Calculated properties

When palladium platinum selenide (Pd2PtSe6) [R-3] is calculated with HSE06 (remark: doubtful: it includes the strain energy of another functional's geometry), the energy of mixing ΔE_mix (reference states: PdSe2 and PtSe2, both in space group P-3m1) is 7.680 meV atom⁻¹.